Computed values

At the r2SCAN+SOC level, neutral V_Sn (5-fold site) in La2Rh4GaSn3 (P-4m2) (simulation box of 30 atoms) shows a density of states within about 0.4 eV of the Fermi level of 0.634 states/eV per atom.
According to hybrid DFT (HSE06), Li_Pd in CaPdAgZn (R3m) (1 in every 8 substituted) has a density of states within about 0.4 eV of the Fermi level of 0.353 states/eV per atom.
According to HISS, neutral V_Cu (site 1 of 2) in Cu3AlTe4 (I-42m) (simulation box of 32 atoms) has a density of states within about 0.4 eV of the Fermi level of 0.519 states/eV per atom.
According to DFT-PBEsol, neutral V_Pd in SrCa2Pd2 (P4/mbm) (simulation box of 30 atoms) has a density of states within about 0.4 eV of the Fermi level of 0.484 states/eV per atom.
At the r2SCAN-L level, TaNbMo5P7 (P3m1) shows a density of states within about 0.4 eV of the Fermi level of 0.441 states/eV per atom.
At the DFT (r2SCAN) level, Ga_Al in LaZnAl (P4/nmm) (1 in every 8 substituted) shows a density of states within about 0.4 eV of the Fermi level of 0.688 states/eV per atom.
According to DFT (r2SCAN), ZrPd6Ga (P4/mmm) has a density of states within about 0.4 eV of the Fermi level of 0.386 states/eV per atom.
According to SG4, Ca3Mg2Ag (C2/m) has a density of states within about 0.4 eV of the Fermi level of 0.780 states/eV per atom.
At the DFT (r2SCAN) level, SrAuSbSe3 (P21/m) shows a density of states within about 0.4 eV of the Fermi level of 0.082 states/eV per atom.
According to DFT-PBEsol, La3RuTe2 (I4/mmm) has a density of states within about 0.4 eV of the Fermi level of 0.517 states/eV per atom.
According to DFT (r2SCAN), neutral Au_i in PtAu7 (Fm-3m) (simulation box of 32 atoms) has a density of states within about 0.4 eV of the Fermi level of 0.259 states/eV per atom.
At the DFT (r2SCAN) level, neutral Ti_Mo (site 2 of 2) in TiMo3Te8 (Cm) (simulation box of 24 atoms) shows a density of states within about 0.4 eV of the Fermi level of 0.433 states/eV per atom.
At the vdW-DF3-opt2 level, neutral V_Au in K2AuBr4 (P4/mmm) (simulation box of 28 atoms) shows a density of states within about 0.4 eV of the Fermi level of 0.274 states/eV per atom.
According to SCAN, C15 ScNi2 has a density of states within about 0.4 eV of the Fermi level of 0.750 states/eV per atom.
According to BLYP, Nb2MoAl9 (C2/m) has a density of states within about 0.4 eV of the Fermi level of 0.256 states/eV per atom, a spin polarisation near the Fermi level of 10.85 % and a largest spin moment on one atom of 0.370 μB.
At the rMS-RPBEl level, Pb_Zr in ZrTe (P-6m2) (1 in every 18 substituted) shows a density of states within about 0.4 eV of the Fermi level of 0.343 states/eV per atom.
At the BLYP level, Sr2Cu3O5 (Cmmm) shows a density of states within about 0.4 eV of the Fermi level of 0.269 states/eV per atom.
At the DFT (r2SCAN) level, a neutral H interstitial in Ba2YbBiO6 (R-3) (30-atom cell) (remark: doubtful) shows a density of states within about 0.4 eV of the Fermi level of 1.302 states/eV per atom.
According to DFT-PBEsol, Sr3NiAl3Ge2 (P-62m) has a density of states within about 0.4 eV of the Fermi level of 0.467 states/eV per atom, a shear modulus (Hill average) of 36.74 GPa, a Young's modulus (Hill average) of 91.14 GPa, an elastic constant C11 of 88.10 GPa, an elastic constant C12 of 36.16 GPa and an elastic constant C13 of 42.38 GPa.
At the r2SCAN+SOC level, Bi_Mo in A15 Mo3Si (1 in every 24 substituted) shows a density of states within about 0.4 eV of the Fermi level of 0.503 states/eV per atom.
At the DFT (r2SCAN) level, neutral Sc_i in ScPtGe (Pnma) (simulation box of 24 atoms) (remark: doubtful: the cell, or its vacuum, may be too small for this result) shows a density of states within about 0.4 eV of the Fermi level of 0.359 states/eV per atom.
According to DFT (r2SCAN), B substituting for C in Ni6Zn2C (P4/mmm) (1 in 4) has a density of states within about 0.4 eV of the Fermi level of 0.644 states/eV per atom.
At the DFT (r2SCAN) level, Ge_Ga in Fe6Ga2B (P31m) (1 in every 6 substituted) shows a density of states within about 0.4 eV of the Fermi level of 0.493 states/eV per atom, a spin polarisation near the Fermi level of -59.31 %, a net spin moment of the cell of 44.45 μB and a largest spin moment on one atom of 2.724 μB.
According to BEEF-vdW, Ni4AuAgIn6 (P2/m) has a density of states within about 0.4 eV of the Fermi level of 0.464 states/eV per atom.
According to DFT (LDA), LiMnPt2Sn2 (P-4m2) has a density of states within about 0.4 eV of the Fermi level of 0.602 states/eV per atom, a spin polarisation near the Fermi level of -21.93 % and a largest spin moment on one atom of 3.518 μB.
At the BLYP level, neutral V_Ta (next to 2 Ir and 6 Mo) in Ta4Mo3Ir (Pmmm) (simulation box of 32 atoms) shows a density of states within about 0.4 eV of the Fermi level of 0.690 states/eV per atom.
According to r2SCAN+rVV10, Sc3Ni8In (P3m1) has a density of states within about 0.4 eV of the Fermi level of 0.797 states/eV per atom.
According to vdW-DF-cx, a neutral Ti-on-In antisite in Ti6InBi (Amm2) (32-atom cell) has a density of states within about 0.4 eV of the Fermi level of 1.294 states/eV per atom.
According to DFT-PBEsol, As_S (next to 2 Mo and 1 V) in a sheet of MoVS4 (1 in every 24 substituted) has a density of states within about 0.4 eV of the Fermi level of 0.548 states/eV per atom.
According to mBEEF, Ni2Ge (P63/mmc) has a density of states within about 0.4 eV of the Fermi level of 0.559 states/eV per atom.
At the r2SCAN+D3(BJ) level, neutral Na_i in Cs2NaWF6 (Fm-3m) (simulation box of 30 atoms) (remark: doubtful: the average over energy may be far from the value at the Fermi level itself, and can even change the other way) shows a density of states within about 0.4 eV of the Fermi level of 0.733 states/eV per atom.
At the DFT (r2SCAN) level, Ba4HfRu3O12 (R-3m) shows a density of states within about 0.4 eV of the Fermi level of 0.301 states/eV per atom, a spin polarisation near the Fermi level of -57.23 % and a largest spin moment on one atom of 1.174 μB.